| crystal | case | method | remark | result |
|---|---|---|---|---|
| bare α-quartz SiO2(0001), closed by siloxane bridges | reaction H2O → OH* + H* (dissociative adsorption), 1.44 nm² cell | r²SCAN+rVV10 | - | zero-point correction to the adsorption energy of the unreacted molecule 0.04 eV |
| H-terminated Ge(110) | reaction SiCl4(g) + H* → SiCl3* + HCl(g) (exchange with a surface group; the two bonds swap partners) at a surface Ge atom, 1.36 nm² supercell | r²SCAN+rVV10 | - | zero-point correction to E_ads before reaction 0.01 eV; difference in zero-point energy between the separated products and the separated reactants (products minus reactants) -0.04 eV |
| hydrogen-covered Si(001)-(2×1) surface, apart from the reaction site, with one antimony atom in the nearest equivalent top-layer site that has no bond to the reaction site | reaction Ge2H6(g) → GeH3* + GeH3* (dissociative adsorption) at the two atoms of one dimer (bare Si and bare Si), hydrogen-free antimony atom, 2.36 nm² lateral cell | r²SCAN+rVV10 | - | zero-point correction to E_ads before reaction 0.01 eV; zero-point vibrational energy (ZPVE) correction to the reaction energy of the product relative to the separated reactants 0.04 eV |
| hydroxylated β-Ga2O3(010) with 5.8 terminal and 5.8 bridging OH/nm² | reaction O-GaMe2* + O3 → O-GaMe(OOOMe)* (oxidant's insertion; following O-H* + GaMe3 → O-GaMe2* + CH4; the grafted Ga is bonded to one O and one OH of the surface), 1.37 nm² supercell | r²SCAN+rVV10 | an electron probably moves on adsorption; the surface has already gained unpaired spins | zero-point correction to E_ads before reaction -0.04 eV |
| otherwise hydrogen-terminated 4H-SiC(0001) surface with steps one bilayer high | reaction Al(CH3)3(g) → Al(CH3)2* + CH3* (dissociative adsorption; Al(CH3)2 goes to the C atom and CH3 to the Si atom) at an atom of a step's edge and the lower terrace's nearest (bare C and bare Si), 2.62 nm² supercell | r²SCAN+rVV10 | - | zero-point correction to E_ads before reaction 0.00 eV; zero-point vibrational energy (ZPVE) correction to the reaction energy of the product relative to the separated reactants 0.09 eV |
| α-phase Al2O3(0001) surface after hydroxylation, with an areal density of bridging OH of 15.3 nm⁻² | reaction O-AlCl2* + H2O → O-AlCl(OH)* + HCl (co-reactant's ligand exchange; following O-H* + AlCl3 → O-AlCl2* + HCl; the grafted Al is bonded to one O and two OH of the surface), 1.37 nm² supercell | r²SCAN+rVV10 | - | zero-point correction to E_ads before reaction 0.13 eV; difference in zero-point energy between the separated products and the separated reactants (products minus reactants) -0.04 eV |
| clean Re(0001) | reaction MoCl5 → MoCl4* + Cl* (dissociative adsorption), 1.05 nm² supercell | r²SCAN+rVV10 | - | zero-point correction to E_ads before reaction 0.02 eV; zero-point vibrational energy (ZPVE) correction to the reaction energy of the product relative to the separated reactants 0.02 eV |
| amorphous Ta2O5 with 4.7 OH/nm² | reaction O-H* + Ta(NMe2)5 → O-Ta(NMe2)4* + HNMe2 (first ligand exchange), 1.27 nm² supercell | r²SCAN+rVV10 | one patch of a glass that a learned potential made | zero-point correction to E_ads before reaction 0.01 eV; difference in zero-point energy between the separated products and the separated reactants (products minus reactants) 0.03 eV |
| H/Si(110) surface, H-covered everywhere but the reaction site | reaction GeCl2(g) → GeCl2* (addition to dangling bonds; the Ge atom bridges the two sites) at two bonded surface atoms (bare Si and bare Si), 1.25 nm² supercell | r²SCAN+rVV10 | one of the step's bonds has already formed | zero-point correction to E_ads before reaction 0.02 eV |
| β-ZrF4(100) decorated with a single ZrF4 unit | ligand transfer F* + HCl → Cl* + HF, which hands Cl to the added Zr atom (originally bonded to 6 F), 1.54 nm² supercell | r²SCAN+rVV10 | - | ΔZPE of adsorption before reaction 0.07 eV; reaction ZPE change, ΔZPE_rxn (separated products minus separated reactants) 0.06 eV |
| otherwise clean Al0.5Ga0.5N(10-10) surface | reaction NH3(g) + CH3* → NH2* + CH4(g) (exchange with a surface group; the molecule's H atom bonds to the surface group's C atom, and the rest of the molecule stays on the surface) at a surface Ga atom, H adsorbed on a neighbouring N atom, 1.27 nm² slab cell | r²SCAN+rVV10 | one random arrangement of the alloy | zero-point correction to E_ads before reaction 0.11 eV; difference in zero-point energy between the separated products and the separated reactants (products minus reactants) 0.00 eV |
| fluorine-terminated m-HfO2(-111) with a F surface density of 18.3 nm⁻² | ligand transfer F* + AlCl(CH3)2 → Cl* + AlF(CH3)2, which hands Cl to a top Hf atom (originally bonded to 5 F and 3 O; already with 2 Cl in place of as many F; already 2.8 Å from its original site), 1.31 nm² supercell | r²SCAN+rVV10 | the starting surface has a lower form; the surface is metastable, as it has a lower form | ΔZPE of adsorption before reaction 0.05 eV; reaction ZPE change, ΔZPE_rxn (separated products minus separated reactants) 0.00 eV |
| clean W(110) | reaction SiMe3(NMe2) → SiMe3* + NMe2* (dissociative adsorption), 1.13 nm² supercell | r²SCAN+rVV10 | - | zero-point correction to E_ads before reaction -0.02 eV; zero-point vibrational energy (ZPVE) correction to the reaction energy of the product relative to the separated reactants -0.07 eV |
| bare Si(001)-2×1 slab with Ge substituted for all Si in the three topmost layers | reaction SiH2Cl2(g) → SiH2Cl* + Cl* (dissociative adsorption; the two halves go to facing atoms of two dimer rows) at whichever two nearby dimer atoms give the lowest path (bare Ge and bare Ge), 2.36 nm² supercell | r²SCAN+rVV10 | - | zero-point correction to E_ads before reaction 0.01 eV; zero-point vibrational energy (ZPVE) correction to the reaction energy of the product relative to the separated reactants 0.01 eV |
| bare rutile SnO2(110) | reaction HfCl4 → HfCl3* + Cl* (dissociative adsorption), 1.29 nm² supercell | r²SCAN+rVV10 | sensitive to the slab's thickness | zero-point correction to E_ads before reaction 0.04 eV; zero-point vibrational energy (ZPVE) correction to the reaction energy of the product relative to the separated reactants 0.04 eV |
| InGaZnO4 (amorphous, clean surface) | etch step *GaBr + *O + HBr(g) → *GaBr-Br + *O-H (HBr splitting its H-Br bond; once the site has reacted with 1 HBr), at a site with one Ga that starts bonded to O at 1.83, O at 1.86, O at 1.87 and Br at 2.28 Å, 1.16 nm² cell | r²SCAN+rVV10 | one patch of a glass that a learned potential made | ΔZPE for reactant adsorption 0.03 eV |
| LaF3(0001) | ligand transfer F* + SiCl4 → Cl* + SiFCl3, which hands Cl to a top La atom (originally bonded to 9 F; already with 2 Cl in place of as many F), 1.33 nm² supercell | r²SCAN+rVV10 | - | ΔZPE of adsorption before reaction 0.02 eV |
| clean Ge(001)-(2×1) | reaction GeH4(g) → GeH3* + H* (dissociative adsorption; GeH3 goes to the Sn atom and H to the Ge atom) at the two atoms of one dimer (bare Ge and bare Sn), 2.56 nm² supercell | r²SCAN+rVV10 | - | zero-point correction to E_ads before reaction 0.02 eV |
| TiN(100) surface without adsorbates | reaction HfCl4 → HfCl3* + Cl* (dissociative adsorption), 1.16 nm² supercell | r²SCAN+rVV10 | - | zero-point correction to E_ads before reaction 0.04 eV |
| hydroxylated monoclinic ZrO2(-111) with 4.5 bridging OH/nm² | reaction O-H* + Zr(NEtMe)4 → O-Zr(NEtMe)3* + HNEtMe (first ligand exchange), 1.33 nm² supercell | r²SCAN+rVV10 | - | zero-point correction to E_ads before reaction 0.02 eV; difference in zero-point energy between the separated products and the separated reactants (products minus reactants) 0.02 eV |
| bare hexagonal La2O3(0001) | reaction MoO2Cl2 → MoO2Cl* + Cl* (dissociative adsorption), 1.20 nm² supercell | r²SCAN+rVV10 | - | zero-point correction to E_ads before reaction 0.05 eV; zero-point vibrational energy (ZPVE) correction to the reaction energy of the product relative to the separated reactants 0.06 eV |
| clean Co(0001) | reaction Mo(CO)6 → Mo(CO)5* + CO* (dissociative adsorption), 0.84 nm² supercell | r²SCAN+rVV10 | - | zero-point correction to E_ads before reaction -0.06 eV; zero-point vibrational energy (ZPVE) correction to the reaction energy of the product relative to the separated reactants -0.08 eV |
| Si3N4(0001) (β phase) covered by NH2 at 6.0 per nm² and NH at 6.0 per nm² | etch step (*N)2(*NH)Si(OH) + HCOOH(g) → (*N)2Si(OCHO)(OH)···*NH2 (HCOOH adding across the Si-N back bond (to *NH)), 1.50 nm² supercell | r²SCAN+rVV10 | - | ΔZPE of adsorption before reaction 0.03 eV |